We ran PBEsol+DMFT on Cr3GeC (Cmcm, orthorhombic) and found that its largest persistent d-electron local moment in the paramagnet is 0.867 μB and its maximum instantaneous local moment of a d shell is 2.143 μB. When Zn2Cr3AlSe8 (R-3m) is calculated with PBEsol+DMFT, the largest persistent d-electron local moment in the paramagnet is 3.239 μB and the maximum instantaneous local moment of a d shell is 3.435 μB. When CuRhYLa (F-43m, cubic) is calculated with PBEsol+DMFT, the largest persistent d-electron local moment in the paramagnet is 0.037 μB, the maximum instantaneous local moment of a d shell is 1.197 μB and the ratio of the quasiparticle effective mass to the band mass is 1.027. When Al2Ni2TaTiSi2 (Pmm2, orthorhombic) is calculated with PBEsol+DMFT, the largest persistent d-electron local moment in the paramagnet is 0.254 μB, the maximum instantaneous local moment of a d shell is 1.650 μB and the ratio of the quasiparticle effective mass to the band mass is 1.251.